When the etch step (*O)2SiF2 + HCl(g) + NH3(g) → (*O)SiClF2 + *OH + NH3(g) (HCl breaking the Si-O back bond, with NH3 as the proton's relay; once the site has reacted with 1 HF) on amorphous SiO₂ with a surface OH density of 4.1 nm⁻² (at the Si that starts bonded to F at 1.57, F at 1.58, O at 1.60 and O at 1.61 Å, whose 1.61 Å bond breaks, 1.45 nm² cell) is calculated with HSE06-D3(BJ)//r2SCAN+rVV10 (remark: not checked against measurements; one patch of a glass that a learned potential made; one site of one small amorphous model; the product is barely a minimum; the surface is metastable, as it has a lower form), the energy change on forming the adsorbed products from the separated reactants is -0.67 eV and the desorption energy E_des of the volatile product is 0.60 eV.